{"compound": "tetragonal Ca-Ag-Zn compound Ca5Ag2Zn", "space_group": "I4/mcm", "method": "r2SCAN", "product of resistivity and electron mean free path along the least favourable axis [×10⁻¹⁶ Ω m²]": 23.9}